crystal	symmetry	system	theory	calculated band gap [eV]
Si2GeSn	R3m	(11-20) surface, 8.3 Å film, hydrogen-capped	PBE+D3	1.34